Calculated properties

## tetragonal Y5CuGa4 (P4/mmm, #123)
hybrid DFT (HSE06) results
remark: doubtful: it includes the strain energy of another functional's geometry
E_form: -0.6 eV atom⁻¹

## LaIr6Sn4 (P-6m2), neutral Ar interstitial, 33-atom cell
DFT-PBEsol results
electronic DOS in a window of about ±0.4 eV centered on the Fermi energy: 0.506 states/eV per atom

## cubic Rh3Bi2S2 (I213, #199), substitutional Br on the S site (Br(S)), substitution level 1/8
HSE12s results
remark: doubtful: the cells may differ in a second way, such as a distortion that only some of them made, so their differences needn't come from the stated change
electronic DOS in a window of about ±0.4 eV centered on the Fermi energy: 0.329 states/eV per atom

## InGaBi2 (I-42d), (110) surface, 6.9 Å film
DFT (LDA) results
ionization potential: 4.4 eV

## Mg5In2Ga (I4/mmm), (100) surface, 8.9 Å film
DFT-PBEsol results
E_vac − EF: 3.9 eV

## rhombohedral NaLi2BiBr6 (R3, #146), neutral antisite Bi on the Li sublattice (Bi(Li)) (site 1 of 2), 40-atom host supercell, chemical potentials taken from the elemental phases
hybrid DFT (HSE06) results
remark: doubtful: it includes the strain energy of another functional's geometry
ΔEf: 4.1 eV

## Hf2S3Te (C2/m), sheet, 1 layer
HISS+SOC results
remark: doubtful: this k-mesh is coarse for a metal
electron affinity χ: 4.8 eV

## Sn2TiO4 (P42/mbc), As substituting for Ti, 1 in 4
LAK results
remark: doubtful: it includes the strain energy of another functional's geometry
substitution energy: 7.4 eV

## La2Pt4SnSi3 (P-4m2), neutral Si vacancy (5-fold site), 30-atom cell
hybrid DFT (HSE06) results
electronic DOS in a window of about ±0.4 eV centered on the Fermi energy: 0.403 states/eV per atom

## InAlSe3, substitutional As on the Se site (As(Se)) (next to 3 Al) in a sheet, with 8.33% arsenic
v2-sregTM results
remark: doubtful: the moment doesn't fit the electron count, so bands are partly filled on this k-mesh
total magnetic moment per cell: 0.778 μ_B
largest atomic spin magnetic moment: 0.096 μ_B

## cubic Zr4Co7Ge6 (Im-3m, #229), neutral missing Co atom (V(Co)) (6-fold site), periodic cell with 34 atoms
DFT (LDA) results
electronic DOS in a window of about ±0.4 eV centered on the Fermi energy: 0.554 states/eV per atom

## monoclinic Ir2As2TeSe (P21, #4)
MACE-MPA-0 (machine-learned potential) results
speed of sound (shear waves, polycrystal): 2.802 km/s
θD from elastic constants: 346.0 K

## monoclinic Ag2HgGeSe3Te (Cm, #8), substitutional Cu on the Ag site (Cu(Ag)), substitution level 1/8
PBEsol+D3(BJ) results
remark: doubtful: it includes the strain energy of another functional's geometry
substitution energy: -0.2 eV

## orthorhombic CdSiSbAs (I212121, #24)
hybrid DFT (HSE06) results
incompressibility: 59 GPa

## rhombohedral Cs3KAc4Cl16 (R-3m, #166)
hybrid DFT (HSE06) results
volume: 34 Å³ per atom

## trigonal Ti3IrCo2 (P-3m1, #164), substitutional Ni on the Co site (Ni(Co)) (site 2 of 3), substitution level 1/12
PET-OMat-S (machine-learned potential) results
substitution energy: 0.1 eV

## tetragonal Ba4LaO5 (I4, #79), substitutional F on the O site (F(O)) (next to 5 Ba and 1 La), substitution level 1/15
hybrid DFT (HSE06) results
electronic DOS in a window of about ±0.4 eV centered on the Fermi energy: 0.215 states/eV per atom

## (010)-oriented orthorhombic NaLiTe surface (Pnma, #62), 6.8 Å thick film
rSCAN results
ionization potential: 5.1 eV

## orthorhombic Sr2CdBiSb (Cmc21, #36)
MACE-MPA-0 (machine-learned potential) results
speed of sound (shear waves, polycrystal): 1.597 km/s
θD from elastic constants: 162.5 K

## (0001)-oriented trigonal Au2ZnGa2 surface (P-3m1, #164), 5.3 Å thick film
DFT-PBEsol results
surface energy σ: 0.6 J m⁻²

## tetragonal SrPbSe2 (P4/mmm, #123)
DFT (LDA) results
computed band-gap energy: 0.8 eV

## Sc4ZnC2Bi (P-6m2), Lu substituting for Sc (site 2 of 2), 1 in 16
hybrid DFT (HSE06) results
remark: doubtful: it includes the strain energy of another functional's geometry
substitution energy: 0.2 eV

## (010)-oriented orthorhombic PtPdSi surface (Amm2, #38), 9.3 Å thick film
DFT-PBEsol results
remark: doubtful: the cells may differ in a second way, such as a distortion that only some of them made, so their differences needn't come from the stated change
E_vac − EF: 4.9 eV

## Cd2Zn6S5Se3 (P3m1), neutral S vacancy (site 5 of 5), 48-atom cell, from the pure elements
hybrid DFT (HSE06) results
ΔEf: 3.9 eV